Simulation summary

HSE06 gives AuHf2Ti9O24 in P2 an E_form of -2.93 eV atom⁻¹. r2SCAN gives niobia in P2_12_12 an E_form of -2.85 eV atom⁻¹. As measured, Nb2O5 (phase not stated) has a formation enthalpy of -1900 kJ/mol (298 K).